compound  symmetry  case  theory  result
C2 P1 Sb1 Sc4  #187  neutral antimony on the phosphorus site, simulation box of 32 atoms  PBEsol  average DOS within approximately ±0.4 eV of the Fermi level 0.284 states/eV per atom
Ga3 In3 Se1 Te5  #8  two-dimensional crystal, 2-layer slab  HSE06+D3  computed energy band gap 1.85 eV